ordered GeSe0.5S0.5 [Pmc2_1], temperature: 600, bands: hse06, carriers: holes, doping: 19; strained cells' levels (r2SCAN, without spin-orbit coupling); holes' deformation potential: 2.8 eV
beta-zirconium diiodide, temperature: 900, bands: hse06, carriers: holes, doping: 19; strained cells' levels (r2SCAN, without spin-orbit coupling); holes' deformation potential: 1.7 eV
ordered GeTe0.75S0.25 [R-3m], temperature: 600, bands: hse06, carriers: holes, doping: 19; strained cells' levels (r2SCAN, without spin-orbit coupling); holes' deformation potential: 3.0 eV
AuAlGeTe4 [I-4], temperature: 600, bands: hse06, carriers: holes, doping: 19; strained cells' levels (r2SCAN, without spin-orbit coupling); holes' deformation potential: 3.0 eV
Ag2MgGeTe4 [Pmn2_1], temperature: 900, bands: hse06, carriers: holes, doping: 19; strained cells' levels (r2SCAN, without spin-orbit coupling); holes' deformation potential: 2.0 eV
LiGa6Si [Imm2]; strained cells' levels (r2SCAN, without spin-orbit coupling); holes' deformation potential: 1.0 eV
HgZnSn2P4 [I-42m], temperature: 600, bands: hse06, carriers: holes, doping: 19; strained cells' levels (r2SCAN, without spin-orbit coupling); holes' deformation potential: 1.7 eV
Au2InGaTe4 [Pccm]; strained cells' levels (r2SCAN, without spin-orbit coupling); holes' deformation potential: 2.1 eV
AcAs [Fm-3m], temperature: 300, bands: hse06, carriers: holes, doping: 19; strained cells' levels (r2SCAN, without spin-orbit coupling); holes' deformation potential: 2.9 eV